compound; space group; system; functional; remark; diffusion activation energy Q of Al in the c direction at 300 °C (net atomic transport, not tracer) [eV]; log10 of the mass-transport (non-tracer) diffusion coefficient of Al along the c axis in cm²/s at 100 °C; log10 of the mass-transport (non-tracer) diffusion coefficient of Al along the c axis in cm²/s at 300 °C; log10 of the mass-transport (non-tracer) diffusion coefficient of Al along the c axis in cm²/s at 400 °C; pre-exponential factor of the net-transport (non-tracer) diffusion coefficient of Al along the c axis [cm²/s]; activation volume for net-transport (non-tracer) diffusion of Al along the c axis [atomic volumes]
TiAl2; Cmmm; 0.2 at.% off stoichiometry on the Al-rich side, lattice constants a < b; r²SCAN + transition-state theory with r²SCAN vibrations; "this method missed its lab check on diffusion in compounds; a lower path may exist"; 3.30; -45.1; -29.5; -25.2; 0.3; 0.95